Crystal	Space group	Functional	Volume [Å³/atom]
Al3Si (aluminum silicide)	Pm-3m, #221	GGA-PBEsol	15.6